Mo(110)-(2×1)-O (θ = 1/2, 3-fold hollow sites), surface Mo atom (bonded to 2 O and 10 Mo, and to O of the adsorbate; 1.0 Å below the adsorbate-free surface's top heavy atom) beside reacted Hf(OtBu)4 (split into C12H27HfO3 (on O) and C4H9O (on Mo)), adsorbate coverage of 0.55 per nm² by r²SCAN ΔSCF on r²SCAN+rVV10 geometries (remark: its lab check passed, but had no case like this; other products may be lower) => Mo 3d5/2 core-level binding energy relative to E_F (calibrated against one experimental peak) 228.47 eV, ΔE_B(Mo 3d5/2) relative to the substrate line 0.57 eV, Mo 3d5/2 BE shift from the substrate line (initial-state part only) 0.66 eV, final-state contribution to the Mo 3d5/2 core-level shift relative to the substrate peak -0.09 eV